DFT results

crystal  space group  theory  effective mass of electrons in the (001) plane [m0]  m$_e$*[001] [m0]
AmGaO$_6$Te  #163  r²SCAN  15  12